Calculated properties

- TaTi2GaO8 (space group P2/m, no. 10), pair: Ta Ti: PET-MAD, in a cluster expansion on structures that the potential relaxed and DFT didn't cluster-expansion antisite content at 1000 K based on a machine-learning force field 63.6 %, ordering energy from an MLIP-based cluster expansion -4 meV/atom
- Co4Ni (space group I4/m), pair: Co Ni: PET-OMATPES, in a cluster expansion on structures that the potential relaxed and DFT didn't cluster-expansion antisite content at 1000 K based on a machine-learning force field 80 %, ordering energy from an MLIP-based cluster expansion 2 meV/atom